Simulation summary

[RPBE on r2SCAN geometries] ZrN (Fm-3m), Ir diffusion via vacancies, on the Zr sublattice, in a pair with one Zr vacancy (remark: not checked against measurements): solute-vacancy binding energy (positive if they attract) = 0.11 eV
[r2SCAN on r2SCAN+rVV10 geometries] bare GaAs(110), surface Ga atom (bonded to 2 As, and to 2 F of the adsorbate; 0.5 Å below the adsorbate-free surface's top heavy atom) beside reacted ClF3 (split into Cl (on As), F (on As) and 2 × F (on Ga)), coverage 0.74 per nm² (remark: other products may be lower): Bader charge of Ga (ground state) = 1.25 e, Bader charge of Ga (with the core hole, counting its charge) = 1.32 e
[r2SCAN] baddeleyite-type HfO2, Sr–vacancy defect pair (Sr(Hf)–V(O)), O sublattice position coordinated by 3 Hf atoms, mean separation 2.08 Å, total spin magnetization 0 μB (charge state +2), 1 μB (charge state +1), metastable state of the +2 defect (remark: may be a broken-symmetry spin state; one charge is never the lowest (negative U); one charge would lose its carrier to a band; the host also self-traps holes; such energies were too low in their lab check): vertical photoionization energy (hole release from charge +2) = 0.22 eV
[HSE06 ΔSCF on r2SCAN+rVV10 geometries] a-InGaZnO4 (6.9 OH/nm²), Cl atom (in AlCl; bonded to Al; accepting an H bond from O) of the adsorbed product of the step O-H* + O-AlMeCl* → (O)2AlCl* + CH4 (earlier: AlMe2Cl monomer binds at O-H and loses Me as CH4), surface coverage 0.86 nm⁻² (remark: not checked against measurements; one small patch, and a learned potential made the glass; the surface is metastable, as it has a lower form; the product may have lower forms): core-level Cl 2p3/2 binding-energy shift (relative to Cl bonded to Al in gaseous AlMe2Cl) = -1.97 eV
[HSE06-D3(BJ)//r2SCAN+rVV10] SiO2(101) surface in the α-cristobalite phase with a silanol number of 4.9 OH/nm² (single silanols), etch step (*NH)SiF3 + H2O(g) → *NH2 + SiF3(OH)(g) (H2O breaking the last Si-N back bond), computational cell spanning 1.63 nm² in the surface plane (remark: r2SCAN+rVV10 missed its lab check on barriers; the reference surface relaxed to a lower form): transition-state energy (relative to the separated reactants) = 0.74 eV
[HSE06 ΔSCF on r2SCAN+rVV10 geometries] pristine (0001) facet of β-phase Si3N4, F atom (bonded to C; one of 6 alike) of intact adsorbed hexafluoroacetylacetone (enol), surface coverage 0.67 nm⁻² (remark: its lab check passed, but had no case like this; the surface is metastable, as it has a lower form; at best metastable, as a reacted form is lower): core-level F 1s binding energy (from the vacuum level of the adsorbate-free surface, calibrated to one measured line) = 693.51 eV
[r2SCAN] GaP (F-43m), substitutional C on the P site at the Ga core of the Lomer edge dislocation, Burgers vector 1/2⟨110⟩, line along ⟨110⟩, glide plane (001), core structure: 5/7 ring, one defect per 15.4 Å of line (remark: this method missed its lab check in Si; includes the potential of a charged line, which depends on the cell; the crystal between the cell's cores is strongly sheared): binding energy to the dislocation (positive if they attract, Fermi level 0.34 eV above the valence band) = 0.65 eV, binding energy to the dislocation (positive if they attract, Fermi level 1.14 eV above the valence band) = 0.23 eV
[r2SCAN+rVV10//rev-vdW-DF2] reaction Mo(CH2CHCH2)4* + O* → Mo(CH2CHCH2)3(CH2CHCH)* + OH* on Mo(110) precovered with 9.1 O per nm², 1.75 nm² of surface per periodic cell (remark: the same calculation in rev-vdW-DF2 missed its lab check on clean surfaces' barriers): activation barrier from the separately adsorbed reactants = 1.51 eV
[B3LYP-D4/C-PCM] the transition state in the aqueous oxidation of the Si-H bond of SiH(SiH3)2-H (a cluster model of silicon) by H2O2 with HF, 3 further explicit waters, etchant at 1 mol/L, its parts already together, one-step oxidation; at this point: Si-O forms, H-O forms, Si-H breaks, O-O breaks and 4 H transfers: Si-H distance (bond to the leaving group) = 1.547 Å, magnitude of the imaginary frequency = 549 cm-1, Si-O distance (forming bond) = 1.879 Å, angle between the forming bond and the bond to the leaving group = 63 degrees
[rev-vdW-DF2] inward diffusion of H at the stepped Rh(211) surface, 1.4 H atoms/nm², from its most stable site on the surface to that up to 2.15 Å deep (remark: this method missed its lab check): overall barrier (without zero-point energy) = 0.89 eV, zero-point correction to the barrier = 0.02 eV, rate prefactor (300 °C) = 5.6e+12 s⁻¹
[r2SCAN] titanium incorporated on the nickel sublattice at the Σ5 (210) symmetric tilt grain boundary about [001] in CsCl-type NiAl, 1.36 solutes per nm² of boundary: shortest Ti-Ni distance = 2.38 Å, shortest Ti-Al distance = 2.61 Å, expansion normal to the boundary, relative to the clean one = 0.11 Å
[HSE06] wurtzite GaN (P63mc), Ca on Ga's site next to interstitial H, charge +1, spin 1/2, about C1 symmetry, nucleus: N with 4 Ga at 1.92 to 1.96 Å, 2.92 Å from the atom with the most spin: principal ¹⁴N hyperfine value (smallest in size) = -0.21 MHz, principal ¹⁴N hyperfine value (middle in size) = -0.23 MHz, principal ¹⁴N hyperfine value (largest in size) = 11.0 MHz, core-polarization part of the isotropic ¹⁴N hyperfine coupling = -3.71 MHz
[PBEsol on HSE06 geometries] baddeleyite (ZrO2), Ru dopant on a Zr site (Ru(Zr)), charge state -1, total spin 1/2, approximate point group C1: net spin on all the O atoms = 0.18 electrons, net spin on all the Ru atoms = 0.81 electrons, net spin on all the Zr atoms = 0.02 electrons
[r2SCAN+rVV10] unsupported 6-cation-layer Hf0.5Zr0.5O2 (001) slab cleaved from the antipolar Pbca phase, indexing cell: 10.0 × 5.2 × 5.1 Å, cation order: alternating Hf/Zr planes, biaxial strain: +3%, adsorbates: none (remark: not checked against measurements; it may have no barrier to the lower form; only metastable): surface energy (mean of both faces, relative to the equally strained crystal) = 1.94 J/m², energy relative to the bulk monoclinic (P21/c) phase without strain = 674.1 meV per cation, energy above the lowest structure found for this film = 64 meV per cation, magnitude of the difference between its faces' vacuum levels = 0.16 eV
[r2SCAN+rVV10] bare, unpassivated (001) surface of the C54 polymorph of TiSi2, C atom (bonded to 3 H and Si; one of 3 alike) of intact adsorbed SiMe3(OMe), surface coverage 0.64 nm⁻² (remark: the thin slab distorts; the surface is metastable, as it has a lower form; at best metastable, as a reacted form is lower; a bond of the surface opens): shortest bond length C-H = 1.09 Å, longest bond length C-H = 1.10 Å, bond length C-Si = 1.86 Å, height above the adsorbate-free surface's top heavy atom = 3.2 Å
[r2SCAN (VASP)] CdSe (P6_3mc), substitutional Sc solute on the Cd site at the (0001) deformation fault (I2), charge state +1, relative to its bulk site on the lower-energy side of the polar fault (remark: not checked against measurements; uncertain by about 0.01 eV from the potential step across the fault): site energy (0.4 Å from the fault's middle towards the cation face, in cubic stacking) = 0.053 eV, site energy (3.1 Å from the fault's middle towards the anion face, in cubic stacking) = 0.021 eV, site energy (4.0 Å from the fault's middle towards the cation face, in hexagonal stacking) = 0.060 eV, site energy (11.1 Å from the fault's middle towards the cation face, in hexagonal stacking) = 0.051 eV
[PBEsol] wurtzite-type AlN with indium substituted on 8.33% and yttrium on 8.33% of the cation sites, zero stress, one Al40In4Y4N48 SQS supercell, best unconstrained minimum-energy path found for switching 48 f.u. (remark: not checked against measurements): switching barrier = 80.2 meV per formula unit
[PBEsol ΔSCF on r2SCAN+rVV10 geometries] OH-terminated 4H-SiC(0001) (one OH per surface Si atom), C atom (bonded to H, O and 2 C) of intact adsorbed AlMe2(OiPr), surface coverage 1.02 nm⁻² (remark: its lab check passed, but had no case like this; an idealized termination): core-level C 1s binding energy (from the vacuum level of the adsorbate-free surface, calibrated to one measured line) = 291.23 eV, core-level C 1s binding-energy shift (relative to the substrate's own line) = 3.36 eV
[PBEsol ΔSCF on r2SCAN+rVV10 geometries] Si(111):F with a single F on every topmost Si atom, surface Si atom (bonded to F and 3 Si, and to N of the adsorbate; 1.3 Å below the adsorbate-free surface's top heavy atom) beside intact adsorbed pyridine, surface coverage 0.87 nm⁻² (remark: an idealized termination): core-level Si 2p3/2 binding energy (from the vacuum level of the adsorbate-free surface, calibrated to one measured line) = 107.25 eV, core-level Si 2p3/2 binding-energy shift (relative to the substrate's own line) = 1.19 eV
[PBEsol ΔSCF on r2SCAN+rVV10 geometries] OH-terminated anatase TiO2(001) (4.7 terminal OH nm⁻²), O atom (bonded to P, and to Ti of the surface) of intact adsorbed BuPO3H2, surface coverage 0.78 nm⁻² (remark: not checked against measurements; the real surface's full reconstruction is left out): core-level O 1s binding-energy shift (relative to O bonded to P in gaseous BuPO3H2) = 0.17 eV
[RPBE] Co monomer on Cu(100) with a quarter of the first-layer atoms replaced by Pd (remark: the same calculation in r2SCAN+rVV10 missed its lab check on metal adatoms; the added element's arrangement is assumed): adsorption energy from the free atom (negative if bound) = -2.637 eV
[optB88-vdW//rev-vdW-DF2] reaction Ir(C2H4)2(Cp)* → Ir(cyclo[CCHCHCHCH])(C2H4)2* + H* on Ir(211) precovered with 7.7 NH per nm², 1.82 nm² of surface per periodic cell (remark: the same calculation in rev-vdW-DF2 missed its lab check on clean surfaces' barriers; any barrier to entering the layer is left out): energy of the transition state relative to the gas-phase reactant = -0.46 eV
[ωB97X-D3(BJ)] vapor-phase ligand metathesis of AlHCl2 with SiH4 giving AlH2Cl and SiH3Cl: activation entropy at 298 K and 1 bar (from separated reactants, singlet path) = -137.9 J/(mol K), zero-point contribution to the activation enthalpy (from separated reactants, singlet path) = 7.5 kJ/mol
[r2SCAN+rVV10 on rescaled PBEsol geometries] Ru (P6_3/mmc), Mn solute atom at the (0001) surface, close-packed type A step with a fourfold microfacet, unreconstructed (01-19) vicinal slab, step types alternating between A and B, terraces of mean width 10.5 Å, 8.1 Å of step length per Mn atom, taking Mn substituted for a topmost-layer Ru at mid-terrace as the energy zero (remark: not checked against measurements; a single point with large forces left, so relaxing it would change the energy; the sites may be in unlike magnetic states; this functional magnetizes the slab): site energy (in place of a step-edge Ru atom) = -0.31 eV, site energy (in place of a top-layer Ru atom at the step's foot) = 0.20 eV, site energy (attached to the step as an adatom, with the extra Ru atom at the bulk's energy) = -0.31 eV, site energy (as an adatom on the terrace, with the extra Ru atom at the bulk's energy) = 0.66 eV